Calculated properties

CaCo2O4 [P21/m] was studied in DFT-r2SCAN, where its volume per atom equals 10.6 A^3/atom.
Within DFT-r2SCAN, AlTi2N [R-3m] is found to have a crystal density of 4.31 g/cc, an E_hull (compound itself excluded from the hull) of 68 meV per atom, a cohesive energy per atom of 5.66 eV/atom and a D(EF) of 0.44 per eV per atom. In the lab, AlTi2N (211 MAX phase, P63/mmc) shows a density of 4.25 g/cm³.
an orthorhombic hafnium monosilicide (001) contact to silica(110) (I-42d) was studied in r2SCAN+rVV10 with HSE06 band edges (remark: this method failed a lab check: a barrier's change between two metals on one substrate), where its Schottky barrier to the conduction band equals 3.10 eV and its Schottky barrier to the valence band equals 4.73 eV.
tantalum carbide/gallium phosphide (001) was studied in r2SCAN with HSE06 band edges (remark: this method failed a lab check: a barrier's change between two contacts on one III–V crystal; this method failed a lab check: a barrier's change between two nitrides or other such compounds on Si or Ge), where its Schottky barrier to the conduction band equals 1.00 eV and its Schottky barrier to the valence band equals 1.23 eV.
Within r2SCAN+rVV10, a film of hexagonal beryllium oxide (10-10) on β-Mg2Si(111) is found to have a work of separation per unit area of 0.675 J m⁻², a shortest distance across the interface of 2.17 Å and an interface dipole potential step ΔV of -0.318 eV.
Within r2SCAN+rVV10, a film of rhombohedral nickel carbide (01-12) on trirutile magnesium antimonate (101) (remark: this method failed a lab check: work of separation) is found to have a work of separation per unit area of 2.01 J m⁻².
the perovskite potassium tantalate (110)/tetragonal lead titanate (100) interface, fit 2 was studied in r2SCAN+rVV10 with HSE06 band edges, where its valence-band edge of KTaO3 above that of PbTiO3 equals -2.59 eV and its conduction-band edge of KTaO3 above that of PbTiO3 equals -2.02 eV.
Within DFT-PBEsol, AlPtLaO [P4/nmm] is found to have an E_f of -1.89 eV/atom.
Fd-3m Ge(110) on Immm Na2PtO2(001) was studied in r2SCAN+rVV10 with HSE06 band edges, where its valence-band edge of Ge above that of Na2PtO2 equals 0.885 eV and its conduction-band edge of Ge above that of Na2PtO2 equals -1.63 eV.
Within r2SCAN+rVV10, a film of cubic FeCo(110) on titanium disilicide (111) (Fddd) is found to have a work of separation per unit area of 3.73 J m⁻², a shortest distance across the interface of 2.19 Å and a contact potential Vc of 0.468 eV.
The (131) surface of TmNi2RuBe2 [Cmmm] (no spin) was studied in DFT (LDA), where its electron work function equals 4.55 eV.
Within r2SCAN+rVV10 with HSE06 band edges, monolayer Sb2Te3 on NiAl(110) (remark: the sheet didn't stay whole; this method failed a lab check: a barrier's change between two contacts, against spectra) is found to have a Schottky barrier to the conduction band of -0.116 eV and a Schottky barrier to the valence band of 0.850 eV.